Calculated properties

Au16 Ru1 Y15 (Fm-3m) | r2SCAN | magnetic moment 0.00 μ_B/atom
Ba3 Ge1 O4 (Pmn2_1) | r²SCAN+rVV10 | magnetic moment 0.00 μ_B/atom
Al1 Bi3 O6 (Cmc2_1) | HSE06 | magnetic moment 0.00 μ_B/atom
Bi1 Er1 O6 Sr2 (P2_1/c) | r2SCAN (remark: 4f moments left out) | magnetic moment 0.00 μ_B/atom
Pd5 Sn3 (Cmmm) | r2SCAN | magnetic moment 0.00 μ_B/atom
Hf1 O28 Sn4 Ti3 Y8 (P2/m) | r²SCANh | magnetic moment 0.00 μ_B/atom
I1 Pr2 Zn2 (P-6m2) | r²SCAN+rVV10 (remark: 4f moments left out; the magnetic order is undecided) | magnetic moment 0.00 μ_B/atom
FeGe3S8F48 (C2/m) | r²SCAN+rVV10 (remark: the magnetic order is undecided) | magnetic moment 0.07 μ_B/atom
Te2 Zr1 (P-3m1) | vdW-DF-cx | magnetic moment 0.00 μ_B/atom
Al2 O5 V1 (Cmcm) | r²SCAN+U+rVV10 (remark: the magnetic order is undecided) | magnetic moment 0.12 μ_B/atom
Cu6 O8 Zn1 (Fm-3m) | r2SCAN (remark: the magnetic order is undecided) | magnetic moment 0.13 μ_B/atom
Br4 Na2 Zn1 (Pnma) | r²SCAN+rVV10 | magnetic moment 0.00 μ_B/atom